First-principles data

amorphous InGaZnO4 of low density (5.53 g/cm³), In atom (with a share of the trapped electrons; neighbours O at 2.15, 2.22, 2.32 and 2.33 Å; nearest metal In at 2.92 Å; 2.92 Å from the defect) at interstitial H (charge -1; as a hydroxyl; nearest metals In at 2.5 Å, In at 2.7 Å, Zn at 2.7 Å, In at 2.7 Å and In at 2.9 Å) by LAK ΔSCF on r2SCAN geometries (remark: not checked against measurements; a learned potential made the glass; metals trap two of the electrons, and in HSE06 such forms are almost never as stable as charge +1; includes a lasting rearrangement of the glass; without the cell's charged background, about 0.2 eV higher per unit of positive charge) => XPS chemical shift ΔEb of the In 3d level relative to its mean in the defect-free film -0.19 eV